First-principles data

Compound & Case & Theory & Remark & Result \\
\hline
an extra Ge atom in amorphous TiB2 & relaxed from the largest voids, mean over sites & DFT-r2SCAN & this method missed its lab check; a learned potential made the glass; other atoms move most in some hops; the glass settled further at some sites; some hops end in hardly any well; some hops don't start from their lowest state; single hops understate the barrier to diffusion & barrier of the easiest single hop 1.88 eV \\
excess Na atom in non-crystalline Ru46W28N26 & optimized from starting points in the largest free-volume pockets, avg. over sites & RPBE on r2SCAN geometries & the same calculation in r2SCAN missed its lab check; a learned potential made the glass; the glass settled further at some sites; other atoms move most in some hops; single hops understate the barrier to diffusion & barrier of the easiest single hop 1.41 eV; solution energy at the easiest hop's saddle (against bulk Na) 2.23 eV \\
an extra Pt atom in amorphous Ti47N33O20 & relaxed from the largest voids, mean over sites & RPBE on r2SCAN geometries & the same calculation in r2SCAN missed its lab check; a learned potential made the glass; the glass settled further at some sites; a lower path may be missing; single hops understate the barrier to diffusion & barrier of the easiest single hop 1.92 eV; solution energy at the easiest hop's saddle (against bulk Pt) 2.74 eV \\
excess Sb atom in non-crystalline Ti37Al27C36 & optimized from starting points in the largest free-volume pockets, avg. over sites & RPBE on r2SCAN geometries & the same calculation in r2SCAN missed its lab check; a learned potential made the glass; other atoms move most in some hops; single hops understate the barrier to diffusion & barrier of the easiest single hop 1.66 eV \\
excess In atom in non-crystalline TiB2 & optimized from starting points in the largest free-volume pockets, avg. over sites & PBEsol on r2SCAN geometries & the same calculation in r2SCAN missed its lab check; a learned potential made the glass; some hops end in hardly any well; the glass settled further at some sites; single hops understate the barrier to diffusion & barrier of the easiest single hop 3.19 eV \\
an extra Bi atom in amorphous Ir45Ta55 & relaxed from the largest voids, mean over sites & RPBE on r2SCAN geometries & the same calculation in r2SCAN missed its lab check; a learned potential made the glass; single hops understate the barrier to diffusion & barrier of the easiest single hop 1.56 eV \\
excess Nb atom in non-crystalline TaB2 & optimized from starting points in the largest free-volume pockets, avg. over sites & DFT-r2SCAN & this method missed its lab check; a learned potential made the glass; other atoms move most in some hops; single hops understate the barrier to diffusion & barrier of the easiest single hop 3.15 eV; solution energy at the easiest hop's saddle (against bulk Nb) 2.89 eV \\
excess Mg atom in non-crystalline W50Si20N30 & optimized from starting points in the largest free-volume pockets, avg. over sites & RPBE on r2SCAN geometries & the same calculation in r2SCAN missed its lab check; a learned potential made the glass; the glass settled further at some sites; other atoms move most in some hops; some hops don't start from their lowest state; single hops understate the barrier to diffusion & barrier of the easiest single hop 1.80 eV; solution energy at the easiest hop's saddle (against bulk Mg) 1.62 eV \\
excess Ge atom in non-crystalline Ti47N33O20 & optimized from starting points in the largest free-volume pockets, avg. over sites & RPBE on r2SCAN geometries & the same calculation in r2SCAN missed its lab check; a learned potential made the glass; other atoms move most in some hops; single hops understate the barrier to diffusion & barrier of the easiest single hop 1.16 eV; solution energy at the easiest hop's saddle (against bulk Ge) 2.96 eV \\
excess Bi atom in non-crystalline TaC & optimized from starting points in the largest free-volume pockets, avg. over sites & DFT-r2SCAN & this method missed its lab check; a learned potential made the glass; the glass settled further at some sites; single hops understate the barrier to diffusion & barrier of the easiest single hop 2.82 eV; solution energy at the easiest hop's saddle (against bulk Bi) 5.28 eV \\
an extra K atom in amorphous Ru72B28 & relaxed from the largest voids, mean over sites & RPBE on r2SCAN geometries & the same calculation in r2SCAN missed its lab check; a learned potential made the glass; other atoms move most in some hops; single hops understate the barrier to diffusion & barrier of the easiest single hop 2.35 eV \\
excess La atom in non-crystalline Ir45Ta55 & optimized from starting points in the largest free-volume pockets, avg. over sites & PBEsol on r2SCAN geometries & the same calculation in r2SCAN missed its lab check; a learned potential made the glass; other atoms move most in some hops; some hops end in hardly any well; single hops understate the barrier to diffusion & barrier of the easiest single hop 2.33 eV \\
an extra Li atom in amorphous Ru37Ta37N26 & relaxed from the largest voids, mean over sites & DFT-r2SCAN & this method missed its lab check; a learned potential made the glass; single hops understate the barrier to diffusion & barrier of the easiest single hop 0.91 eV; solution energy at the easiest hop's saddle (against bulk Li) 0.68 eV \\
an extra Pd atom in amorphous Ni50Ta50 & relaxed from the largest voids, mean over sites & PBEsol on r2SCAN geometries & the same calculation in r2SCAN missed its lab check; a learned potential made the glass; single hops understate the barrier to diffusion & barrier of the easiest single hop 1.79 eV \\
excess Ga atom in non-crystalline Ni50Ta50 & optimized from starting points in the largest free-volume pockets, avg. over sites & PBEsol on r2SCAN geometries & the same calculation in r2SCAN missed its lab check; a learned potential made the glass; some hops end in hardly any well; single hops understate the barrier to diffusion & barrier of the easiest single hop 1.32 eV \\
excess Ge atom in non-crystalline Ta40W35Si25 & optimized from starting points in the largest free-volume pockets, avg. over sites & RPBE on r2SCAN geometries & the same calculation in r2SCAN missed its lab check; a learned potential made the glass; the glass settled further at some sites; single hops understate the barrier to diffusion & barrier of the easiest single hop 1.28 eV \\